Computed values

Calculations on a (001)-oriented surface of tetragonal HfTaSe (hafnium tantalum selenide) (P4/nmm) with rVV10 yield a surface energy of 0.30 J/m².
With r²SCAN, we obtain for a (301)-oriented surface of tetragonal Hf₂MoSi₂ (hafnium molybdenum silicide) (P4/mbm) a surface energy of 2.47 J/m².
With r²SCAN, we obtain for a (112̄0)-oriented surface of trigonal AsLa₈O₄₈Sb₇Ti₈ (P312) a surface energy of 1.99 J/m².
When BaTi4O9 (Pmmn) is measured, the band gap is 3.7 eV. Calculations on orthorhombic barium tetratitanate (BaTi₄O₉) (Pmmn) with HSE06 yield a calculated least direct gap of 4.71 eV and a calculated band gap with spin-orbit coupling of 4.45 eV.
With LDA, we obtain for a (001)-oriented surface of orthorhombic YIrSi (yttrium iridium silicide) (Pnma) a work function of 3.00 eV.
Calculations on a (101̄0)-oriented surface of hexagonal Cr₃AlC₂ (chromium aluminum carbide) (P6₃/mmc) with r²SCAN yield a surface energy of 1.71 J/m².
With r²SCAN, we obtain for a (211)-oriented surface of tetragonal Sc₁₁Ge₁₀ (scandium germanide) (I4/mmm) a surface energy of 1.36 J/m².
With r²SCAN, we obtain for orthorhombic Sr₂ZnSi (strontium zinc silicide) (Amm2) a density of 3.75 g/cm³, an energy above competing phases of 46 meV/atom, a cohesive energy of 2.81 eV/atom and a states at Fermi level of 0.37 per eV per atom.
With G₀W₀@r2SCAN, we obtain for tetragonal BeAl₂Te₄ (beryllium aluminum telluride) (I4̄) (start: r²SCAN) a least direct gap by G0W0 from r2SCAN of 2.96 eV and an excess of the least direct gap over the band gap by G0W0 from r2SCAN of 0.00 eV.
Calculations on BaSrYWO6 (P-1) with r2SCAN+rVV10 yield a volume of 14.3 Å³ per atom.
Calculations on tetragonal NaZn₁₁ intermetallic (I4₁/amd) with r²SCAN yield a net moment of 0.00 μB per atom.
Calculations on a Mg interstitial in orthorhombic Sr₂Ga₂O₅ (strontium gallium oxide) (Pbca) with r2SCAN, against HSE06's band edges yield a defect's donor level, below the conduction-band bottom of 1.08 eV and a defect's deepest level, from the nearer band edge of 1.08 eV.
With r²SCAN, we obtain for a neutral missing N atom in tetragonal TiNb₂N (titanium niobium nitride) (P4/nmm) (μ_N at the N-rich limit) a defect formation energy of 3.45 eV.
Calculations on hexagonal SmCuIn intermetallic (P6̄2m) with r²SCAN (remark: 4f levels left out) yield a calculated band gap of 0.00 eV.
With r2SCAN+rVV10, we obtain for SrZrSe3 (Pnma) a net moment of 0.00 μB per atom.
With r²SCAN, we obtain for trigonal ScCo₃Al₂ intermetallic (P3̄m1) a volume of 12.6 Å³ per atom.